r2SCAN+SOC predicts that Cs2Sr(SeO3)2 (R-3m) has a VB spin splitting of 0.00 meV, a linear spin-splitting coefficient for holes of 0.00 eV Å, a conduction-band spin splitting of 0.00 meV and a conduction-band spin-splitting coefficient α of 0.00 eV Å.

r2SCAN+SOC predicts that Tl3SrCd2F9 (P-3m1) has a VB spin splitting of 0.00 meV, a linear spin-splitting coefficient for holes of 0.00 eV Å, a conduction-band spin splitting of 0.00 meV and a conduction-band spin-splitting coefficient α of 0.00 eV Å.